DFT results

| Formula | Space group | System | Theory | Calculated lowest direct band-gap energy E_dir [eV] |
|---|---|---|---|---|
| Cs2Au6Se3S | Cm | on the lattice of Fr2Au6Se3S | RS-DDH | 2.767 |